DFT results

Ga2SiSe (I-42d), temperature: 300, mass of: Ga, mass: 27.0 | Boltzmann equation in r²SCAN, with Ga's mass set to 27 | relative coherence contribution to the lattice thermal conductivity at 300 K (BTE, r2SCAN, one element's mass changed) 0.94 % | four-phonon contribution to the total scattering rate of heat-carrying phonons at 300 K with one element's mass modified (BTE, r2SCAN) 7.3 % | phonon mean free path at 50% cumulative lattice thermal conductivity at 300 K (BTE, r2SCAN, one element's mass changed) 101.2 nm | lattice thermal conductivity along the a axis at 300 K from the Boltzmann transport equation in r2SCAN with the atomic mass of one element changed 14.66 W/(m·K) | phonon thermal conductivity along the b axis at T = 300 K from r²SCAN Boltzmann transport calculations with the mass of one atomic species modified 14.66 W/(m·K) | phonon thermal conductivity in the c direction at 300 K from the BTE with r2SCAN force constants and one element assigned a different mass 13.42 W/(m·K)
MgCdSn2As4 (I-4, tetragonal), temperature: 300, mass of: Mg, mass: 9.0 | Boltzmann equation in r²SCAN, with Mg's mass set to 9 | relative coherence contribution to the lattice thermal conductivity at 300 K (BTE, r2SCAN, one element's mass changed) 0.65 % | four-phonon contribution to the total scattering rate of heat-carrying phonons at 300 K with one element's mass modified (BTE, r2SCAN) 13.1 % | phonon mean free path at 50% cumulative lattice thermal conductivity at 300 K (BTE, r2SCAN, one element's mass changed) 246.0 nm | lattice thermal conductivity along the a axis at 300 K from the Boltzmann transport equation in r2SCAN with the atomic mass of one element changed 8.68 W/(m·K) | phonon thermal conductivity along the b axis at T = 300 K from r²SCAN Boltzmann transport calculations with the mass of one atomic species modified 8.68 W/(m·K) | phonon thermal conductivity in the c direction at 300 K from the BTE with r2SCAN force constants and one element assigned a different mass 8.35 W/(m·K)
Mg2Cd3TeS4 (Cmc21, orthorhombic), temperature: 300, grain: 20, mass of: Mg, mass: 112.4 | Boltzmann equation in r²SCAN, with Mg's mass set to 112.4 | relative coherence contribution to the lattice thermal conductivity at 300 K (BTE, r2SCAN, one element's mass changed) 3.59 % | four-phonon contribution to the total scattering rate of heat-carrying phonons at 300 K with one element's mass modified (BTE, r2SCAN) 16.8 % | phonon mean free path at 50% cumulative lattice thermal conductivity at 300 K (BTE, r2SCAN, one element's mass changed) 127.7 nm | lattice thermal conductivity along the a axis at 300 K from the Boltzmann transport equation in r2SCAN with the atomic mass of one element changed 3.51 W/(m·K) | phonon thermal conductivity along the b axis at T = 300 K from r²SCAN Boltzmann transport calculations with the mass of one atomic species modified 4.15 W/(m·K) | phonon thermal conductivity in the c direction at 300 K from the BTE with r2SCAN force constants and one element assigned a different mass 5.03 W/(m·K)
chalcopyrite MgSiAs2 (I-42d, tetragonal), temperature: 300, mass of: Si, mass: 116.2 | Boltzmann equation in r²SCAN, with Si's mass set to 116.2 | relative coherence contribution to the lattice thermal conductivity at 300 K (BTE, r2SCAN, one element's mass changed) 0.84 % | four-phonon contribution to the total scattering rate of heat-carrying phonons at 300 K with one element's mass modified (BTE, r2SCAN) 7.6 % | phonon mean free path at 50% cumulative lattice thermal conductivity at 300 K (BTE, r2SCAN, one element's mass changed) 159.8 nm | lattice thermal conductivity along the a axis at 300 K from the Boltzmann transport equation in r2SCAN with the atomic mass of one element changed 14.61 W/(m·K) | phonon thermal conductivity along the b axis at T = 300 K from r²SCAN Boltzmann transport calculations with the mass of one atomic species modified 14.61 W/(m·K) | phonon thermal conductivity in the c direction at 300 K from the BTE with r2SCAN force constants and one element assigned a different mass 15.94 W/(m·K)
ordered Mg0.75Zn0.25Se (Pmn21, orthorhombic), temperature: 300, mass of: Se, mass: 32.1 | Boltzmann equation in r²SCAN, with Se's mass set to 32.1 | relative coherence contribution to the lattice thermal conductivity at 300 K (BTE, r2SCAN, one element's mass changed) 1.75 % | four-phonon contribution to the total scattering rate of heat-carrying phonons at 300 K with one element's mass modified (BTE, r2SCAN) 11.1 % | phonon mean free path at 50% cumulative lattice thermal conductivity at 300 K (BTE, r2SCAN, one element's mass changed) 95.3 nm | lattice thermal conductivity along the a axis at 300 K from the Boltzmann transport equation in r2SCAN with the atomic mass of one element changed 11.11 W/(m·K) | phonon thermal conductivity along the b axis at T = 300 K from r²SCAN Boltzmann transport calculations with the mass of one atomic species modified 9.59 W/(m·K) | phonon thermal conductivity in the c direction at 300 K from the BTE with r2SCAN force constants and one element assigned a different mass 10.72 W/(m·K)
Al2SnTe (I-42d), temperature: 300, mass of: Al, mass: 69.7 | Boltzmann equation in r²SCAN+rVV10, with Al's mass set to 69.7 | relative coherence contribution to the lattice thermal conductivity at 300 K (BTE, r2SCAN, one element's mass changed) 1.37 % | four-phonon contribution to the total scattering rate of heat-carrying phonons at 300 K with one element's mass modified (BTE, r2SCAN) 12.5 % | phonon mean free path at 50% cumulative lattice thermal conductivity at 300 K (BTE, r2SCAN, one element's mass changed) 216.5 nm | lattice thermal conductivity along the a axis at 300 K from the Boltzmann transport equation in r2SCAN with the atomic mass of one element changed 12.97 W/(m·K) | phonon thermal conductivity along the b axis at T = 300 K from r²SCAN Boltzmann transport calculations with the mass of one atomic species modified 12.97 W/(m·K) | phonon thermal conductivity in the c direction at 300 K from the BTE with r2SCAN force constants and one element assigned a different mass 11.37 W/(m·K)
Mg2GeO4 (Fd-3m, cubic), temperature: 300, grain: 50, mass of: Ge, mass: 28.1 | Boltzmann equation in r²SCAN, with Ge's mass set to 28.1 | relative coherence contribution to the lattice thermal conductivity at 300 K (BTE, r2SCAN, one element's mass changed) 2.24 % | four-phonon contribution to the total scattering rate of heat-carrying phonons at 300 K with one element's mass modified (BTE, r2SCAN) 3.6 % | phonon mean free path at 50% cumulative lattice thermal conductivity at 300 K (BTE, r2SCAN, one element's mass changed) 77.1 nm | lattice thermal conductivity along the a axis at 300 K from the Boltzmann transport equation in r2SCAN with the atomic mass of one element changed 42.45 W/(m·K) | phonon thermal conductivity along the b axis at T = 300 K from r²SCAN Boltzmann transport calculations with the mass of one atomic species modified 42.45 W/(m·K) | phonon thermal conductivity in the c direction at 300 K from the BTE with r2SCAN force constants and one element assigned a different mass 42.45 W/(m·K)
AgMg2InS4 (Cm), temperature: 300, mass of: Mg, mass: 112.0 | Boltzmann equation in r²SCAN+rVV10, with Mg's mass set to 112 | relative coherence contribution to the lattice thermal conductivity at 300 K (BTE, r2SCAN, one element's mass changed) 8.93 % | four-phonon contribution to the total scattering rate of heat-carrying phonons at 300 K with one element's mass modified (BTE, r2SCAN) 32.5 % | phonon mean free path at 50% cumulative lattice thermal conductivity at 300 K (BTE, r2SCAN, one element's mass changed) 6.1 nm | lattice thermal conductivity along the a axis at 300 K from the Boltzmann transport equation in r2SCAN with the atomic mass of one element changed 1.02 W/(m·K) | phonon thermal conductivity along the b axis at T = 300 K from r²SCAN Boltzmann transport calculations with the mass of one atomic species modified 1.73 W/(m·K) | phonon thermal conductivity in the c direction at 300 K from the BTE with r2SCAN force constants and one element assigned a different mass 1.05 W/(m·K)
Sr2P2Se6 (P21/c, monoclinic), temperature: 300, mass of: Sr, mass: 118.7 | Boltzmann equation in r²SCAN+rVV10, with Sr's mass set to 118.7 | relative coherence contribution to the lattice thermal conductivity at 300 K (BTE, r2SCAN, one element's mass changed) 10.15 % | four-phonon contribution to the total scattering rate of heat-carrying phonons at 300 K with one element's mass modified (BTE, r2SCAN) 7.6 % | phonon mean free path at 50% cumulative lattice thermal conductivity at 300 K (BTE, r2SCAN, one element's mass changed) 28.8 nm | lattice thermal conductivity along the a axis at 300 K from the Boltzmann transport equation in r2SCAN with the atomic mass of one element changed 1.18 W/(m·K) | phonon thermal conductivity along the b axis at T = 300 K from r²SCAN Boltzmann transport calculations with the mass of one atomic species modified 1.13 W/(m·K) | phonon thermal conductivity in the c direction at 300 K from the BTE with r2SCAN force constants and one element assigned a different mass 1.45 W/(m·K)
PbS2 (P-3m1, trigonal), temperature: 300, mass of: Pb, mass: 118.7 | Boltzmann equation in r²SCAN+rVV10, with Pb's mass set to 118.7 | relative coherence contribution to the lattice thermal conductivity at 300 K (BTE, r2SCAN, one element's mass changed) 2.00 % | four-phonon contribution to the total scattering rate of heat-carrying phonons at 300 K with one element's mass modified (BTE, r2SCAN) 6.0 % | phonon mean free path at 50% cumulative lattice thermal conductivity at 300 K (BTE, r2SCAN, one element's mass changed) 22.3 nm | lattice thermal conductivity along the a axis at 300 K from the Boltzmann transport equation in r2SCAN with the atomic mass of one element changed 6.25 W/(m·K) | phonon thermal conductivity along the b axis at T = 300 K from r²SCAN Boltzmann transport calculations with the mass of one atomic species modified 6.25 W/(m·K) | phonon thermal conductivity in the c direction at 300 K from the BTE with r2SCAN force constants and one element assigned a different mass 1.52 W/(m·K)
chalcopyrite BeSnP2, temperature: 300, grain: 20, mass of: Be, mass: 24.3 | Boltzmann equation in r²SCAN, with Be's mass set to 24.3 | relative coherence contribution to the lattice thermal conductivity at 300 K (BTE, r2SCAN, one element's mass changed) 1.00 % | four-phonon contribution to the total scattering rate of heat-carrying phonons at 300 K with one element's mass modified (BTE, r2SCAN) 4.0 % | phonon mean free path at 50% cumulative lattice thermal conductivity at 300 K (BTE, r2SCAN, one element's mass changed) 287.1 nm | lattice thermal conductivity along the a axis at 300 K from the Boltzmann transport equation in r2SCAN with the atomic mass of one element changed 25.36 W/(m·K) | phonon thermal conductivity along the b axis at T = 300 K from r²SCAN Boltzmann transport calculations with the mass of one atomic species modified 25.36 W/(m·K) | phonon thermal conductivity in the c direction at 300 K from the BTE with r2SCAN force constants and one element assigned a different mass 24.01 W/(m·K)
SiSeS (P21/c, monoclinic), temperature: 300, mass of: Se, mass: 127.6 | Boltzmann equation in r²SCAN+D4, with Se's mass set to 127.6 | relative coherence contribution to the lattice thermal conductivity at 300 K (BTE, r2SCAN, one element's mass changed) 2.01 % | four-phonon contribution to the total scattering rate of heat-carrying phonons at 300 K with one element's mass modified (BTE, r2SCAN) 16.0 % | phonon mean free path at 50% cumulative lattice thermal conductivity at 300 K (BTE, r2SCAN, one element's mass changed) 23.5 nm | lattice thermal conductivity along the a axis at 300 K from the Boltzmann transport equation in r2SCAN with the atomic mass of one element changed 1.08 W/(m·K) | phonon thermal conductivity along the b axis at T = 300 K from r²SCAN Boltzmann transport calculations with the mass of one atomic species modified 2.28 W/(m·K) | phonon thermal conductivity in the c direction at 300 K from the BTE with r2SCAN force constants and one element assigned a different mass 5.62 W/(m·K)
K2ThS3 (C2/m, monoclinic), temperature: 300, mass of: Th, mass: 91.2 | Boltzmann equation in r²SCAN, with Th's mass set to 91.2 | relative coherence contribution to the lattice thermal conductivity at 300 K (BTE, r2SCAN, one element's mass changed) 9.00 % | four-phonon contribution to the total scattering rate of heat-carrying phonons at 300 K with one element's mass modified (BTE, r2SCAN) 15.0 % | phonon mean free path at 50% cumulative lattice thermal conductivity at 300 K (BTE, r2SCAN, one element's mass changed) 19.7 nm | lattice thermal conductivity along the a axis at 300 K from the Boltzmann transport equation in r2SCAN with the atomic mass of one element changed 2.73 W/(m·K) | phonon thermal conductivity along the b axis at T = 300 K from r²SCAN Boltzmann transport calculations with the mass of one atomic species modified 2.22 W/(m·K) | phonon thermal conductivity in the c direction at 300 K from the BTE with r2SCAN force constants and one element assigned a different mass 1.81 W/(m·K)
chalcopyrite CuGaTe2, temperature: 300, mass of: Cu, mass: 7.0 | Boltzmann equation in r²SCAN+rVV10, with Cu's mass set to 7 | relative coherence contribution to the lattice thermal conductivity at 300 K (BTE, r2SCAN, one element's mass changed) 0.00 % | four-phonon contribution to the total scattering rate of heat-carrying phonons at 300 K with one element's mass modified (BTE, r2SCAN) 18.0 % | phonon mean free path at 50% cumulative lattice thermal conductivity at 300 K (BTE, r2SCAN, one element's mass changed) 570.3 nm | lattice thermal conductivity along the a axis at 300 K from the Boltzmann transport equation in r2SCAN with the atomic mass of one element changed 28.36 W/(m·K) | phonon thermal conductivity along the b axis at T = 300 K from r²SCAN Boltzmann transport calculations with the mass of one atomic species modified 28.36 W/(m·K) | phonon thermal conductivity in the c direction at 300 K from the BTE with r2SCAN force constants and one element assigned a different mass 26.70 W/(m·K)
chalcopyrite CuBSe2, temperature: 300, mass of: B, mass: 40.0 | Boltzmann equation in r²SCAN, with B's mass set to 40 | relative coherence contribution to the lattice thermal conductivity at 300 K (BTE, r2SCAN, one element's mass changed) 2.53 % | four-phonon contribution to the total scattering rate of heat-carrying phonons at 300 K with one element's mass modified (BTE, r2SCAN) 6.0 % | phonon mean free path at 50% cumulative lattice thermal conductivity at 300 K (BTE, r2SCAN, one element's mass changed) 85.7 nm | lattice thermal conductivity along the a axis at 300 K from the Boltzmann transport equation in r2SCAN with the atomic mass of one element changed 6.53 W/(m·K) | phonon thermal conductivity along the b axis at T = 300 K from r²SCAN Boltzmann transport calculations with the mass of one atomic species modified 6.53 W/(m·K) | phonon thermal conductivity in the c direction at 300 K from the BTE with r2SCAN force constants and one element assigned a different mass 7.73 W/(m·K)
Zr3SnO8 (P1, triclinic), temperature: 300, grain: 20, mass of: Sn, mass: 91.2 | Boltzmann equation in r²SCAN, with Sn's mass set to 91.2 | relative coherence contribution to the lattice thermal conductivity at 300 K (BTE, r2SCAN, one element's mass changed) 6.44 % | four-phonon contribution to the total scattering rate of heat-carrying phonons at 300 K with one element's mass modified (BTE, r2SCAN) 3.6 % | phonon mean free path at 50% cumulative lattice thermal conductivity at 300 K (BTE, r2SCAN, one element's mass changed) 32.1 nm | lattice thermal conductivity along the a axis at 300 K from the Boltzmann transport equation in r2SCAN with the atomic mass of one element changed 7.16 W/(m·K) | phonon thermal conductivity along the b axis at T = 300 K from r²SCAN Boltzmann transport calculations with the mass of one atomic species modified 6.60 W/(m·K) | phonon thermal conductivity in the c direction at 300 K from the BTE with r2SCAN force constants and one element assigned a different mass 6.08 W/(m·K)
2H-CuAlO2 (P63/mmc), temperature: 300, mass of: Cu, mass: 107.9 | Boltzmann equation in r²SCAN, with Cu's mass set to 107.9 | relative coherence contribution to the lattice thermal conductivity at 300 K (BTE, r2SCAN, one element's mass changed) 0.34 % | four-phonon contribution to the total scattering rate of heat-carrying phonons at 300 K with one element's mass modified (BTE, r2SCAN) 8.9 % | phonon mean free path at 50% cumulative lattice thermal conductivity at 300 K (BTE, r2SCAN, one element's mass changed) 83.8 nm | lattice thermal conductivity along the a axis at 300 K from the Boltzmann transport equation in r2SCAN with the atomic mass of one element changed 54.96 W/(m·K) | phonon thermal conductivity along the b axis at T = 300 K from r²SCAN Boltzmann transport calculations with the mass of one atomic species modified 54.96 W/(m·K) | phonon thermal conductivity in the c direction at 300 K from the BTE with r2SCAN force constants and one element assigned a different mass 69.29 W/(m·K)
BiBO3 (P21/c), temperature: 300, mass of: Bi, mass: 108.2 | Boltzmann equation in r²SCAN, with Bi's mass set to 108.2 | relative coherence contribution to the lattice thermal conductivity at 300 K (BTE, r2SCAN, one element's mass changed) 20.50 % | four-phonon contribution to the total scattering rate of heat-carrying phonons at 300 K with one element's mass modified (BTE, r2SCAN) 15.9 % | phonon mean free path at 50% cumulative lattice thermal conductivity at 300 K (BTE, r2SCAN, one element's mass changed) 8.1 nm | lattice thermal conductivity along the a axis at 300 K from the Boltzmann transport equation in r2SCAN with the atomic mass of one element changed 2.14 W/(m·K) | phonon thermal conductivity along the b axis at T = 300 K from r²SCAN Boltzmann transport calculations with the mass of one atomic species modified 2.25 W/(m·K) | phonon thermal conductivity in the c direction at 300 K from the BTE with r2SCAN force constants and one element assigned a different mass 2.41 W/(m·K)